Calculated properties

Crystal; Case; Theory; Remark; Static dielectric constant perpendicular to c at fixed strain; ε_∥(0) for E ∥ c at fixed strain
wurtzite-type AlN with calcium substituted on 16.7% and zirconium on 16.7% of the cation sites; (0001) growth plane, +3% biaxial strain, disorder represented by a single quasi-random Al32Ca8Zr8N48 supercell; DFT-LDA; not checked against measurements; 11.16; 15.40
wurtzite AlN with Ca on 8.33% of the cation sites and Hf on 8.33% of the cation sites; (0001) film at -2% biaxial strain, one quasi-random Al40Ca4Hf4N48 cell; r²SCAN; not checked against measurements; 8.51; 10.50
wurtzite-type AlN with yttrium substituted on 8.33% of the cation sites; fully relaxed, single Al44Y4N48 SQS; DFT-LDA; -; 8.77; 10.69
wurtzite Al0.67Sc0.33N with La on 16.7% of the cation sites; (0001) film at +3% biaxial strain, one quasi-random Al24Sc16La8N48 cell; r²SCAN+rVV10; not checked against measurements; 13.73; 18.43
wurtzite Al0.75Sc0.25N with P on 2.08% of the anion sites; stress-free, one quasi-random Al36Sc12PN47 cell; GGA-PBEsol; -; 9.81; 13.32
wurtzite AlN with Zn on 16.7% of the cation sites and Zr on 16.7% of the cation sites; (0001) film at -1% biaxial strain, one quasi-random Al32Zn8Zr8N48 cell; r²SCAN; not checked against measurements; 9.99; 13.43
wurtzite-type Ga0.75Sc0.25N with indium substituted on 2.08% of the cation sites; fully relaxed, single Ga35Sc12InN48 SQS; r²SCAN+rVV10; not checked against measurements; 10.44; 12.54
wurtzite AlN with silicon substituted on 6.25% of cation sites and a compensating cation-vacancy concentration of 2.08% of cation sites; (0001) growth plane, -1% biaxial strain, disorder represented by a single quasi-random Al44Si3N48 supercell; DFT-LDA; not checked against measurements; 8.11; 9.54
wurtzite Al0.67Sc0.33N with Mg on 8.33% of the cation sites and O on 8.33% of the anion sites; fully relaxed, single Al28Sc16Mg4N44O4 SQS; r²SCAN+rVV10; -; 9.28; 14.20
wurtzite Al0.67Sc0.33N with Ga on 8.33% of the cation sites; (0001) film at 0% biaxial strain, one quasi-random Al28Sc16Ga4N48 cell; GGA-PBEsol; not checked against measurements; 10.15; 14.01
wurtzite-type Al0.75Sc0.25N with lanthanum substituted on 16.7% of the cation sites; (0001) growth plane, -1% biaxial strain, disorder represented by a single quasi-random Al28Sc12La8N48 supercell; DFT-LDA; not checked against measurements; 13.41; 16.28
wurtzite-type Al0.83Sc0.17N with gadolinium substituted on 2.08% of the cation sites; fully relaxed, single Al39Sc8GdN48 SQS; r²SCAN+rVV10; -; 8.83; 11.02